Simulation summary

La2MgGeO6 (R3) by r2SCAN+U => total magnetic moment per atom 0.00 Bohr magnetons per atom